First-principles data

* the reaction AlClI2* → AlClI* + I* on Al-terminated θ-CuAl2(001): r2SCAN+rVV10//rev-vdW-DF2 (remark: this method puts whole depositions too far uphill) ΔrE for separately adsorbed species -0.14 eV